Computed values

amorphous multicomponent oxide with In, Ga and Zn cations in a mole ratio of 1:3:6, Ga atom (bonded to 4 O; 3.77 Å from the defect) at an O vacancy (charge +2; the missing O was bonded to 1 Ga and 3 Zn; nearest metals Ga at 2.0 Å, Zn at 2.1 Å, Zn at 2.7 Å, Zn at 2.8 Å and Ga at 3.4 Å) | r2SCAN (remark: not checked against measurements; a learned potential made the glass; without the cell's charged background, about 0.2 eV higher per unit of positive charge; with the core hole its sign may differ) | initial-state Ga 1s core-level binding energy shift relative to the Ga average in the defect-free film: 0.25 eV | ΔE$_B$(Ga 1s, initial state) with respect to the same site in the defect-free cell: 0.24 eV
amorphous In-Ga oxide (In:Ga = 1:1), Ga atom (bonded to 4 O; 2.82 Å from the defect) at an O vacancy holding one H (charge +1; as H on metal; the missing O was bonded to 1 In and 2 Ga; nearest metals Ga at 1.9 Å, In at 2.3 Å, Ga at 2.8 Å, In at 3.5 Å and In at 3.6 Å) | r2SCAN (remark: not checked against measurements; a learned potential made the glass; without the cell's charged background, about 0.2 eV higher per unit of positive charge; with the core hole its sign may differ) | initial-state Ga 1s core-level binding energy shift relative to the Ga average in the defect-free film: -0.27 eV | ΔE$_B$(Ga 1s, initial state) with respect to the same site in the defect-free cell: -0.12 eV